Task: estimate the MS1 result for Ba4Hg2As3P [Cm] (remark: doubtful: it includes the strain energy of another functional's geometry).
Answer: ΔHf -1.00 eV/atom

Q: What does SCAN give for RbK3C4O4 [Amm2] (remark: doubtful: it includes the strain energy of another functional's geometry)?
A: The ΔHf is -0.97 eV/atom.

Task: estimate the r²SCAN result for ScTiN [Pnma].
Answer: ΔHf -1.38 eV/atom

Task: estimate the PET-OMat-S (machine-learned potential) result for YRhCd4 [F-43m].
Answer: ΔHf -0.17 eV/atom

Q: What does SevenNet-l3i5 (machine-learned potential) give for Pb4Cd3S3Se4 [Cm]?
A: The ΔHf is -0.52 eV/atom.

Q: What does PET-MAD-S 1.6 (machine-learned potential) give for CaWF6 [Fm-3m]?
A: The ΔHf is -3.11 eV/atom.

Task: estimate the optB88-vdW result for La6P5S [C2/m] (remark: doubtful: it includes the strain energy of another functional's geometry).
Answer: ΔHf -1.82 eV/atom

Q: What does PET-MAD-S 1.6+D3(BJ) (machine-learned potential) give for a 2D sheet of CdHgAsBr [Pmma] (thickness 1 layer)?
A: The ΔHf is -0.43 eV/atom.